Computed values

zinc-blende BP in #216 / diffusion Monte Carlo on cohesion (with LDA's fixed nodes, against r2SCAN) / change in cohesive energy on going from DFT to diffusion QMC -0.06 eV per atom